DFT results

Compound, Space group, Case, Theory, Result
K2MnFeF6, P21/m, -, PBE+U, cell volume per atom 15.0 Å³ per atom
V3Pb, P63/mmc, -, PBEsol, "near-Fermi-level density of states (DOS, window half-width ≈ 0.2 eV) 1.343 states/eV per atom"
Ga6P3As2Sb, P1, -, MACE-MPA-0+D3(BJ) (machine-learned potential), Debye characteristic temperature from elastic data 333.7 K
MoAsF, R3m, +0.75% uniaxial strain along [1-100], LDA, "strain energy 0.524 meV atom⁻¹; uniaxial stress (+ tensile, − compressive) 1.471 GPa"